DFT results

rock-salt rubidium fluoride(001) surface [No. 225], thickness t = 8.6 Å / PBE / electron affinity (EA): 0.87 eV
MgCu2-type ZrW2, neutral V_{Zr}, simulation box of 24 atoms / PBE / density of states N(E) averaged over approximately EF ± 0.4 eV: 0.769 states/eV per atom
ordered In0.25Ga0.75Se [No. 8], sheet, 1L nanosheet / r2SCAN+D3(BJ) (remark: doubtful) / E_vac − E_VBM: 6.16 eV
Ga5As4Bi [No. 8] / LDA / theoretical occupied-unoccupied gap: 0.000 eV
lanthanum zirconate (La2Zr2O7) [No. 227] / r2SCAN / effective mass of electrons: 1.07 m_0
LaHg2 [P6/mmm], (11-20) surface, 5.0 Å film / LDA / surface energy σ: 1.07 J m-2
β-Ga2O3 [C2/m] / revPBE+D3(BJ) / theoretical band gap: 2.37 eV [measured: band gap 4.8 eV (β, 298 K)]
IrPtO4(100) surface [No. 113], thickness t = 6.9 Å / LDA (remark: doubtful: it includes the strain energy of another functional's geometry) / surface energy σ: 2.24 J m-2
PtCu2 [I4/mmm], (001) surface, 4.9 Å film / LDA / density of states N(E) averaged over approximately EF ± 0.2 eV: 0.490 states/eV per atom
ordered Ta0.5Nb0.5WSe4 [No. 25] / rev-vdW-DF2 / unit-cell edge length a: 3.373 angstrom / b: 12.95 angstrom / cell parameter along the c axis: 5.851 angstrom / mass density: 8.273 g cm⁻³ / mean NN distance: 2.572 angstrom / avg. distance from W to its 6 NNs: 2.560 angstrom
RuFe [No. 221] / MACE-MPA-0 (machine-learned potential) / volume per atom: 13.0 Å³/atom
TaSiC2 [R3m], (11-20) surface, 6.4 Å film / LDA (remark: doubtful: the gap is so narrow that the bands may be crossed or inverted) / theoretical smallest direct gap: 0.356 eV